Computed values

HCl adsorbed on the clean Re(0001) surface, molecular adsorption, coverage 0.95 nm⁻² by rev-vdW-DF2 (remark: at best metastable, as a reacted form is lower in r2SCAN+rVV10) => shortest bond from adsorbate Cl to surface Re 2.72 Å
single interstitial Sc atom in a-Si3N4, charge state +3, E_F at midgap, averaged over the lowest-energy site of each cell by PBEsol on r2SCAN geometries (remark: not checked against measurements; a learned potential made the glass; the guest binds to a flaw of the glass in some cells; the glass settled further in some cells) => solution energy referenced to bulk Sc -0.66 eV, solution energy referenced to the isolated Sc atom -5.20 eV
α-cristobalite SiO2 (101) with a trimethylsiloxy grafting density of 2.4 nm⁻² and a surface OH density of 2.4 nm⁻², C atom (in C2H6N; bonded to 3 H and N; C-N 1.47 Å; one of 2 alike) of reacted Sn(NMe2)4 (split into C4H12N2Sn (with no bond to the surface), C2H6N (on Si) and C3H9N (with CH3 from the slab, with no bond to the surface)), adsorption density 0.61 nm⁻² by PBEsol ΔSCF on r2SCAN+rVV10 geometries (remark: not checked against measurements; one of several forms of this termination; other products may be lower) => C 1s core-level shift (CLS) referenced to C with 3 H and one N as bonded neighbors in the isolated Sn(NMe2)4 molecule -1.38 eV
one Br atom filling a single Rh vacancy 2.3 Å beneath the Al/Rh-terminated (110) facet of RhAl by BEEF-vdW on rescaled rev-vdW-DF2 geometries (remark: the same calculation in rev-vdW-DF2 missed its lab check on pure metals; metastable, as the impurity lies over 1 eV lower away from the site) => substitution energy of Br for Rh (Br referenced to gas-phase HBr minus ½ H2, Rh to solid Rh) 5.11 eV, ΔE_seg (this site minus the equivalent site at 4.3 Å depth) -1.06 eV
first transition state of Mo-O bond breaking in the aqueous etching of MoO3 by HCl (modeled with the MoO2(OH)-OMoO2OH cluster), 3 further explicit waters, etchant at 1 mol/L, its parts already together, a path on which the metal first binds the new group; at this point: Mo-Cl forms by B3LYP-D4/C-PCM => length of the Mo–O bond to the leaving group 1.893 Å, magnitude of the imaginary frequency ν‡ 206 cm^-1, incipient Mo–Cl bond length 2.979 Å, angle between the incoming and leaving groups at the reaction center 78 °
cubic diamond (C), substitutional boron, zero net charge, N↑ − N↓ = 1 by PBEsol (partly with r2SCAN force constants) + T-matrix and Boltzmann transport (remark: the same calculation in r2SCAN missed its lab check; leaves out scattering by the defect's spin or reorientation; the change in the bonds probably reaches beyond the atoms calculated; rough, as its electronic state depends on the k-points; the force constants are rough; sensitive to a small gap between the defect's levels) => defect concentration for a 10% reduction in lattice thermal conductivity at 300 K 8.2e+18 cm^-3, defect concentration for a 50% reduction in lattice thermal conductivity at 300 K 1.3e+20 cm^-3
adlayer of NO on the Al-terminated (110) surface of Al3Ta, simulation cell of 1.4 nm² in the surface plane by rev-vdW-DF2 (remark: the surface itself rearranges; at best metastable in rev-vdW-DF2; lies above a mixture of thinner and denser layers in rev-vdW-DF2) => work function at an adsorbate density of 4.3 nm⁻² 5.51 eV
Si dopant at the coincident-lattice interphase boundary between Cu(111) and body-centred cubic Ta(110), Γ = 1/0.78 atoms/nm², 14:10 interface supercell, twisted by 10.2°, Ta lattice strained 3.1% and -2.7% by DFT (r2SCAN) (remark: not checked against measurements; an idealized interface, with no sites tried inside the Ta) => solute binding energy at the most stable site relative to a substitutional site in bulk Cu, negative if bound -0.41 eV